When the (010) surface of In2CrTeO8 (Cmmm) (3.4 Å film) is calculated with r²SCAN+rVV10 (remark: doubtful: it includes the strain energy of another functional's geometry), the surface formation energy is 1.08 J m-2.

We ran r²SCAN on a (110) slab of MgIr4 (approximately 13 Å thick, {210} in cubic notation, with copper replacing the outermost iridium) and found that its electronic DOS in a window of about ±0.2 eV centered on the Fermi energy is 0.776 states/eV per atom.

When HfSi3O8 (Immm, No. 71) is calculated with SevenNet-l3i5 (machine-learned potential), the formation energy per atom is -2.69 eV/atom.

We ran vdW-DF-cx on a (10-10)-oriented MgYZn surface (P-62m, No. 189) (thickness t = 6.4 Å) and found that its electronic DOS in a window of about ±0.2 eV centered on the Fermi energy is 1.087 states/eV per atom.

We ran r²SCAN+rVV10 on a (100)-oriented RbNa2NiO2 surface (I4/mmm, No. 139) (thickness t = 9.3 Å) and found that its valence band maximum below the vacuum level is 2.04 eV.

We ran SCAN on a neutral tin self-interstitial (Sn(i)) in SnSi13 (Imm2, No. 44) (28-atom supercell) and found that its computed energy separation between the highest filled and lowest empty states is 0.000 eV.

We ran r²SCAN+D3(BJ)-ATM on a (100)-oriented Cs2VF4 surface (I4/mmm, No. 139) (thickness t = 6.3 Å) (remark: not the ground state) and found that its net magnetic moment μ is 0.43 μB per atom.

We ran r²SCAN on Zr8RhPd3 (P4/mmm, No. 123) and found that its lattice constant a is 3.320 angstrom and its lattice constant c is 21.61 angstrom.

When a (010)-oriented SrCF surface (C2/m, No. 12) (thickness t = 8.1 Å) is calculated with HSE, the mean nearest-neighbour distance is 2.008 angstrom, the slab thickness between the outermost nuclei is 6.211 angstrom and the minimum atomic pair distance r_min is 1.245 angstrom.

When CeCu2Si2 (I4/mmm) is calculated with r²SCAN+D3(BJ)+SOC, the electronic DOS in a window of about ±0.2 eV centered on the Fermi energy is 1.325 states/eV per atom.

When ZrTi3Te12 (Cm) is calculated with r²SCAN+D3(BJ), the volume is 27.7 A^3/atom.

We ran HSE on a (001)-oriented WMo2O6 surface (P4_2/mnm, No. 136) (thickness t = 8.1 Å) and found that its computed band gap is 0.00 eV.

When the (110) surface of Pd4AuCu (P4/mmm) (11.7 Å film) is calculated with HSE, the electronic DOS in a window of about ±0.2 eV centered on the Fermi energy is 0.566 states/eV per atom.

When a (101)-oriented SrCa4Mg surface (P4/mmm, No. 123) (thickness t = 11.6 Å) is calculated with r²SCAN, the electronic DOS in a window of about ±0.2 eV centered on the Fermi energy is 1.137 states/eV per atom.

We ran GGA-PBEsol on a (001)-oriented CaIrIn4 surface (Pmma, No. 51) (thickness t = 22.3 Å) and found that its computed band gap is 0.00 eV.

When MgIn2GeN4 (I-42m, No. 121) is calculated with r²SCAN, the computed widest band gap in the vicinity of the Fermi level is 1.241 eV and the computed energy separation between the highest filled and lowest empty states is 1.241 eV.